Simulation summary

N(P)–V(P) in 3C-gallium(III) phosphide (charge 0, spin 1/2, about C1 symmetry, nucleus: P with 4 Ga at 2.35 to 2.38 Å, 6.16 Å from the atom with the most spin) was studied in DD-PBE0 on HSE06 geometries (remark: this charge is never the stable one; the isotropic part lacks core polarization), where its ³¹P Fermi contact hyperfine constant equals 61.9 MHz and its axial hyperfine parameter b of phosphorus-31 (with A∥ = a + 2b) equals 7.18 MHz.